Calculated properties

chromium dinitride in #194; DFT-r2SCAN; E_form: -0.33 eV per atom
Li8PbHg4Sn3Te16 in P-4; r2SCAN+rVV10; K0: 27 GPa